First-principles data

Ag₂HgF₈ (space group P4/mcc) by r2SCAN shifted to the HSE06 gap => ordinary-ray index of refraction at a wavelength of 589 nm 1.84, index of refraction along c at a wavelength of 589 nm 2.06
Janus SnSeS (space group P3m1) by r2SCAN+rVV10 => Sn 5s PDOS per atom integrated over occupied states 1.2, DOS-weighted average of E − E_VBM over occupied Sn 5s states -7.52 eV, Sn 5p PDOS per atom integrated over occupied states 2.0, Se 4p PDOS per atom integrated over occupied states 4.4, DOS-weighted average of E − E_VBM over occupied Se 4p states -1.83 eV, S 3p PDOS per atom integrated over occupied states 4.5
Ba2LuS3Br (space group P4/nmm) by r2SCAN+rVV10 => shortest Lu–S bond length 2.50 Å, shortest Ba–S bond length 3.05 Å, shortest Lu–Br bond length 3.28 Å
Ti4SnC2As (space group P-6m2), 119Sn Mössbauer spectrum by r2SCAN => Sn IS vs. CaSnO₃ or SnO₂ 2.05 mm/s, ΔE_Q(Sn) 2.57 mm/s, EFG V_zz (Sn) -31.0 ×10²¹ V/m², Sn quadrupolar asymmetry parameter η_Q 0.00